{"compound": "Mo4Zr", "system": "(100)-oriented film, about 7 Å thick ({210} on the underlying cubic axes), with Nb for the outermost Mo", "method": "HSE12s+SOC", "remark": "doubtful", "electronic DOS in a window of about ±0.2 eV centered on the Fermi energy [states/eV per atom]": 0.781}
{"compound": "triclinic VAgO3", "space_group": "P1", "system": "Au at the Ag position (Au_{Ag}) (site 2 of 4), 1 in 8", "method": "r²SCAN", "substitutional energy [eV]": 1.14}
{"compound": "cubic CuCo4Nb", "space_group": "F-43m", "system": "Ir at the Co position (Ir_{Co}), 1 in 16", "method": "PBEsol", "substitutional energy [eV]": 0.00}
{"compound": "tetragonal Rh2CeGe2", "space_group": "I4/mmm", "system": "(100) slab, 6.2 Å film", "method": "SevenNet-0 (machine-learned potential)", "surface energy [J m⁻²]": 1.20}
{"compound": "Co8Ge5Si3", "space_group": "R3", "system": "Zn substituting for Co (site 4 of 4), 1 in 16", "method": "r2SCAN+rVV10", "electronic DOS in a window of about ±0.4 eV centered on the Fermi energy [states/eV per atom]": 0.378}
{"compound": "orthorhombic FeSeO4", "space_group": "Pmn21", "system": "(100) slab, 11.9 Å film", "method": "r2SCAN+rVV10", "remark": "not the ground state", "theoretical band gap Eg [eV]": 0.76}
{"compound": "tetragonal RuCu3Ni2Pt2", "space_group": "I4mm", "method": "rVV10", "remark": "doubtful: it includes the strain energy of another functional's geometry", "energy relative to the composition-weighted average of PtNiCu2 and PtNiRu2 in their P4mm forms [meV per atom]": 112.7}
{"compound": "rutile RuO2", "method": "r2SCAN-L", "electronic DOS in a window of about ±0.4 eV centered on the Fermi energy [states/eV per atom]": 0.657}
{"compound": "trigonal Zn2CaSrSi2", "space_group": "P-3m1", "system": "neutral missing Sr atom (v_{Sr}), 24-atom cell, from the pure elements", "method": "r2SCAN+SOC", "E_form [eV]": 3.60}
{"compound": "monoclinic Ag3Pt5", "space_group": "Cm", "system": "neutral missing Pt atom (v_{Pt}) (site 3 of 3), 32-atom cell, Pt-rich", "method": "PBEsol", "E_form [eV]": 1.61}
{"compound": "NbCu2", "space_group": "P6/mmm", "system": "Hf substituting for Nb, 1 in 12", "method": "PET-MAD-S 1.6 (machine-learned potential)", "substitutional energy [eV]": -0.37}
{"compound": "monoclinic PbCs2Br4", "space_group": "C2/m", "system": "(100) slab, 6.2 Å film", "method": "HSE06", "mean distance to the closest neighbouring atom [Å]": 3.200, "film thickness measured between the outermost atomic centers [Å]": 3.919, "min. internuclear distance [Å]": 3.075}
{"compound": "monoclinic Al2Ga5InN8", "space_group": "Cm", "method": "r²SCAN", "cell parameter a [Å]": 21.57, "unit cell dimension b [Å]": 3.202, "c lattice constant [Å]": 5.565}
{"compound": "tetragonal Cu4FeS4", "space_group": "I-42m", "system": "Co at the Fe position (Co_{Fe}), 1 in 4", "method": "LDA", "electronic DOS in a window of about ±0.4 eV centered on the Fermi energy [states/eV per atom]": 0.527, "spin polarization near EF [%]": 9.71, "total magnetization of the cell [μ_B]": 14.85, "highest spin moment of any atom [μ_B]": 2.997}
{"compound": "TiCo2Ni", "space_group": "P4/mmm", "method": "BEEF-vdW", "electronic DOS in a window of about ±0.4 eV centered on the Fermi energy [states/eV per atom]": 0.863, "spin polarization near EF [%]": -61.56, "highest spin moment of any atom [μ_B]": 1.030}
{"compound": "monoclinic Cr5TlS8", "space_group": "C2/m", "system": "neutral missing Cr atom (v_{Cr}) (site 3 of 3), 28-atom cell", "method": "B3LYP", "remark": "not the ground state", "total magnetization of the cell [μ_B]": 24, "highest spin moment of any atom [μ_B]": 2.903}